With r2SCAN+rVV10, we obtain for orthorhombic Rb2PbBr4 (space group Pbam, #55) a compression modulus of 17 GPa. With DFT-r2SCAN, we obtain for orthorhombic In2SnS4 (space group Pnma, #62) a ΔHf of -0.66 eV atom⁻¹.